First-principles data

Ta2NbTiS8 [No. 25] by HSE03 => theoretical electronic band gap 0.00 eV